Computed values

compound  symmetry  method  result
NaZnCdGaO4  I-4  HSE06  density 5.169 g/cm³; mean distance to the nearest neighbour 1.967 Å; lattice constant a 5.004 Å; lattice constant c 8.582 Å; mean distance from Cd to its 4 nearest neighbours 2.199 Å; mean distance from Zn to its 4 nearest neighbours 1.982 Å
hexagonal Hf3TaN4  P-6m2  r2SCAN  density 14.16 g/cm³; mean distance to the nearest neighbour 2.232 Å; lattice constant a 3.091 Å; lattice constant c 10.95 Å; mean distance from the Ta site to its 6 nearest neighbours 2.219 Å
monoclinic InSbSeTe2  C2/m  r2SCAN+D3(BJ)  density 6.226 g/cm³; mean distance to the nearest neighbour 2.842 Å; lattice constant a 20.21 Å; lattice constant b 4.145 Å; lattice constant c 7.315 Å; β of the conventional cell 96.39 °
rhombohedral ordered Mg0.5Cd0.5O  R3m  r2SCAN  density 5.020 g/cm³; mean distance to the nearest neighbour 2.022 Å; lattice constant a 3.370 Å; lattice constant c 17.02 Å; shortest distance from Cd to another atom 2.166 Å